Simulation summary

Compound & Symmetry & System & Functional & Remark & Result \\
\hline
hexagonal Ag$_{3}$B & P6$_{3}$22, hexagonal & lattice parameters set to Pd$_{3}$B values & OFR2 & - & electronic DOS in a window of about ±0.2 eV centered on the Fermi energy 0.181 states/eV per atom \\
trigonal PtPd$_{2}$ & P$\bar{3}$m1, trigonal & - & OFR2 & - & electronic DOS in a window of about ±0.2 eV centered on the Fermi energy 1.938 states/eV per atom; ⟨v$_{F}$⟩ 3.034 10⁵ m/s \\
orthorhombic ZrNb$_{2}$WP$_{4}$ & Pmm2, orthorhombic & lattice parameters set to TaNb$_{2}$WP$_{4}$ values & HISS & - & electronic DOS in a window of about ±0.2 eV centered on the Fermi energy 0.205 states/eV per atom \\
orthorhombic PtSi$_{2}$ & Pnnm, orthorhombic & - & TM & - & electronic DOS in a window of about ±0.2 eV centered on the Fermi energy 0.305 states/eV per atom \\
cubic HfCu$_{4}$Ga & F$\bar{4}$3m, cubic & - & WC & - & electronic DOS in a window of about ±0.2 eV centered on the Fermi energy 0.577 states/eV per atom \\
cubic Nb$_{3}$Rh & Pm$\bar{3}$n, cubic & +0.75% (001) biaxial strain & PBEsol & - & electronic DOS in a window of about ±0.2 eV centered on the Fermi energy 0.789 states/eV per atom; elastic strain energy 2.566 meV/atom; average in-plane stress (tensile positive) 3.262 GPa \\
rhombohedral SbGa$_{4}$PAs$_{4}$ & R3m, rhombohedral & under an applied pressure of 2 GPa & HLE17 & - & electronic DOS in a window of about ±0.2 eV centered on the Fermi energy 0.335 states/eV per atom \\
ScZr2Zn & I-4m2 & - & PBEsol & - & electronic DOS in a window of about ±0.2 eV centered on the Fermi energy 1.112 states/eV per atom; ⟨v$_{F}$⟩ 2.594 10⁵ m/s; isotropically averaged Drude plasma energy 3.367 eV; intraband plasma energy for polarisation parallel to the basal plane 3.403 eV; Drude plasma frequency for light polarized along c 3.295 eV; (ρλ)_avg over directions 12.87 10⁻¹⁶ Ω m² \\
tetragonal PbGe$_{7}$ & P$\bar{4}$m2, tetragonal & - & GFN1-xTB (tight binding) & - & electronic DOS in a window of about ±0.2 eV centered on the Fermi energy 0.065 states/eV per atom; G$_{VRH}$ 26.26 GPa; VRH Young's modulus 69.35 GPa; stiffness matrix element C11 101.0 GPa; stiffness matrix element C12 40.74 GPa; stiffness matrix element C13 50.64 GPa \\
inverse Heusler Mn$_{2}$FeAl & F$\bar{4}$3m, cubic & lattice parameters set to Mn$_{2}$FeGa values & HSE06 & - & electronic DOS in a window of about ±0.2 eV centered on the Fermi energy 0.380 states/eV per atom; near-E$_{F}$ spin polarization -40.12 %; maximum local spin moment 4.314 μB \\
tetragonal HfTiMnIr & P4mm, tetragonal & - & HSE06 & - & electronic DOS in a window of about ±0.2 eV centered on the Fermi energy 0.107 states/eV per atom; G$_{VRH}$ 126.5 GPa; VRH Young's modulus 317.2 GPa; stiffness matrix element C11 418.0 GPa; stiffness matrix element C12 107.3 GPa; stiffness matrix element C13 114.0 GPa \\
MnP-type nickel monosilicide & Pnma, orthorhombic & +1% (100) biaxial strain & LDA & doubtful & electronic DOS in a window of about ±0.2 eV centered on the Fermi energy 0.240 states/eV per atom \\